Computed values

Within DFT (PBE), tetragonal MnRb2Cl4 in I4/mmm, No. 139 is found to have a largest local moment of 4.29 μ_B, a magnetization of 0.00 T and an energetic preference for ferromagnetism over the lowest-lying alternative ordering of -73 meV per magnetic atom. In the lab, MnRb2Cl4 (I4/mmm) shows an ordered moment of 4.4 μB (tetragonal, for Mn, 4.2 K).
Within DFT (PBE), trigonal Al2MgGe2 in P-3m1, No. 164 is found to have a bulk elastic modulus of 58 GPa.
Within r²SCAN+rVV10, rhombohedral AuSiAs in R3m, No. 160 is found to have a ρ of 7.45 g/cm³, a formation energy with respect to competing phases of 49 meV per atom and a cohesive energy of 3.96 eV/atom.
tetragonal Tc2MnCaO6 in P4_2/nmc, No. 137 was studied in r²SCAN+U, where its formation energy equals -2.19 eV/atom.